DFT results

compound; symmetry; theory; remark; magnetic moment [μB/atom]
LaSm2Th4N7; No. 1; r2SCAN; 4f moments left out; 0.0
half-Heusler TiNiGe; -; r2SCAN; -; 0.0
AlAs7; No. 19; r2SCAN+rVV10; -; 0.0
Hg2InPb; No. 123; r2SCAN; -; 0.0